First-principles data

Compound & Space group & System & Method & Enthalpy relative to the Cmce phase [meV per atom] \\
\hline
CSe2 & P42/mnm, #136 & at 0.5 GPa, started as P41212 & HSE06+D3 & 15.79 \\